Calculated properties

With LDA, we obtain for the (10-11) surface of Ca2SF2 [P-3m1] (9.0 Å film) a valence band maximum below the vacuum level of 2.58 eV.
Calculations on La3Ga4 [Immm, no. 71] with GGA-PBEsol yield a θD from the mean sound velocity of 232.3 K.
With HSE, we obtain for a neutral Ga vacancy (V_Ga) (site 5 of 6) in InGa6P2As5 [Imm2, no. 44] (28-site supercell) a calculated largest Eg near the Fermi energy of 0.993 eV and a calculated HOMO-LUMO gap of 0.000 eV.
Calculations on Sb on the S site (Sb_S) (site 2 of 2) in Sc3InS6 [R3, no. 146] (1 in every 24 substituted) with GGA-PBEsol yield a net spin magnetization integrated over the cell of 1 Bohr magnetons and a largest on-site spin moment of 0.304 Bohr magnetons.
Calculations on the (110) surface of Ti2MoSb [P4/mmm, no. 123] (4.8 Å slab) with HISS yield a DOS within ~0.2 eV of EF of 0.652 states/eV per atom.
Calculations on I on the Te site (I_Te) in KBiSTe [R3m, no. 160] (1 in every 7 substituted) with PBEsol+D3(BJ) yield a calculated largest Eg near the Fermi energy of 1.295 eV and a calculated HOMO-LUMO gap of 0.000 eV.
With vdW-DF2, we obtain for a neutral Se vacancy (V_Se) in Cd4MnSe4Te [I-4, no. 82] (30-atom host supercell, chemical potentials taken from the elemental phases) (remark: doubtful: it includes the strain energy of another functional's geometry) an E_form of 1.75 eV.
Calculations on WReS2Te2 [Cm, no. 8] with r²SCAN+SOC yield a DOS within ~0.4 eV of EF of 0.196 states/eV per atom.